Task: estimate the HSE06 hybrid DFT result for interstitial H near the interface of HfO2 on In-terminated InP(001) (0.1 Å into the amorphous HfO2 from interface 2, the lower cation-terminated (001) face of InP against HfO2, bonded to 1 O at charge +1, bonded to 1 O at charge -1) (remark: one site in one model; one charge is only metastable; the H stays a proton, with its electrons on the stack's own atoms; this method missed its lab check).
Answer: ε(+1/0) − E_VBM, InP 1.84 eV, trap depth below the InP conduction band edge, +1/0 transition -0.52 eV, Fermi level above the amorphous HfO2 VBM at which charge states +1 and 0 have equal formation energy 3.38 eV and EC − Et (+1/0, a-HfO2) 2.17 eV